Computed values

[r²SCAN] Ta4ZnGaC2 in P-6m2: C11 = 355 GPa, C12 = 127 GPa, C13 = 136 GPa, C33 = 304 GPa, C44 = 129 GPa